B3P4Sb [No. 115] / r²SCAN / N(E) within ~0.2 eV of EF 0.177 states/eV per atom
matlockite (PbFCl) [P4/nmm] / GGA-PBEsol (remark: doubtful) / hole eff. mass (directional harmonic avg.) 1.673 m_e